First-principles data

- Ga3NP2 (No. 44): PBEsol E_form -0.3 eV per atom
- PbCO2Cl (No. 12), (110) facet, 16.6 Å thick film: BLYP calculated band gap 3.2 eV
- φ-AgIn2, As_In center, substitution level 1/16: HSE06 average DOS within approximately ±0.4 eV of the Fermi level 0.322 states/eV per atom
- TiAgAl2 (No. 99), V_Ag× center, relative to the pure elements, supercell of 32 atoms: r2SCAN ΔEf 0.9 eV
- BaEuH2Cl2 (No. 74): HSE06 cell volume per atom 21 Å^3/atom
- GaAl4B3N8 (No. 8), V_Al× center (site 3 of 4), calculated in a cell of 48 atoms: r2SCAN calculated width of the largest electronic gap close to EF 3.085 eV, calculated E_gap (HOMO-LUMO) 0.544 eV
- Rb2HOCl (No. 11): HSE12s calculated Eg^dir 5.417 eV
- RuCoNi (No. 12): MACE-MPA-0 (machine-learned potential) lowest Γ-point phonon frequency excluding acoustic modes (imaginary reported as negative) 96.68 cm-1
- GaAl7As8 (No. 38), V_Al× center (site 2 of 4), relative to the pure elements, supercell of 64 atoms: PET-OMat-S (machine-learned potential) ΔEf 3.7 eV
- NbPd8, (100) surface slab, ≈8-Å-thick layer, film plane {110} in the underlying cubic frame: HSE06 average DOS within approximately ±0.2 eV of the Fermi level 0.608 states/eV per atom
- Cs2BaCd2S4 (No. 12): HSE06 density 4.257 g cm⁻³, avg. NN distance rNN 2.837 Å, unit-cell edge length a 17.00 Å, unit cell dimension b 4.399 Å, cell parameter along the c axis 8.433 Å, β angle of the conventional unit cell 110.7 °
- MoCoGe, (001) surface slab, around 14 Å in thickness, indices relative to the ordered structure's axes: HSE06 average DOS within approximately ±0.2 eV of the Fermi level 0.558 states/eV per atom
- Ga2Si2O7 (No. 12), (110) facet, 14.5 Å thick film: TM E_vac − E_VBM 7.9 eV
- Ir5Al (No. 65), Fe_Ir center (site 1 of 3), substitution level 1/30: PET-OMat-S (machine-learned potential) substitutional energy 0.2 eV
- PdTl2 (No. 140), (101) facet, 8.7 Å thick film: r2SCAN surface energy 0.5 J/m^2
- Y4Co4InGa (P4/m): r2SCAN (remark: doubtful: it relaxed to a cell whose proportions differ from the given one's by over 8%) bulk elastic modulus 72 GPa
- Si2GeSn (No. 10), (100) facet, 20.0 Å thick hydrogen-passivated film: HISS+SOC conduction band minimum below the vacuum level 3.7 eV
- Y2IrRh3Ge4 (C222), In substituting for Ge (next to 1 Ge and 4 Rh), 1 in 12: HSEsol average DOS within approximately ±0.4 eV of the Fermi level 0.303 states/eV per atom
- Sn2OF5 (No. 12), Cl_O center, substitution level 1/4: r2SCAN (remark: doubtful: a label or description may not fit the structure that was computed) average distance from the dopant site to its 3 nearest neighbors 2.552 Å
- La2YO3 (No. 164), V_Y× center, relative to the pure elements, supercell of 24 atoms: MACE-MPA-0 (machine-learned potential) ΔEf 1.7 eV
- YTiGe (I4/mmm), (100) surface, 8.0 Å film: r2SCAN+rVV10 electron work function 3.6 eV
- Sr2MgAg3Al4 (No. 115), Ag_i× center, relative to the pure elements, supercell of 30 atoms: vdW-DF-C09 (remark: doubtful: it includes the strain energy of another functional's geometry) ΔEf 1.2 eV
- Au3In2Sb (C2/m), neutral H interstitial, 36-atom cell, from the pure elements: r2SCAN ΔEf 0.9 eV
- CrNiGe (No. 63), V_Ni× center, calculated in a cell of 24 atoms: PBEsol mean outward relaxation of the nearest neighbours around the defect -0.032 Å, maximum host-atom displacement 0.163 Å